First-principles data

K₂ReCl₅F (space group #107) | r²SCAN+rVV10 | minimum Re–F interatomic distance: 1.95 angstrom | minimum Re–Cl interatomic distance: 2.34 angstrom | minimum K–Cl interatomic distance: 3.37 angstrom
MgIrP (space group #189) | r2SCAN | minimum Ir–P interatomic distance: 2.44 angstrom | minimum Mg–P interatomic distance: 2.65 angstrom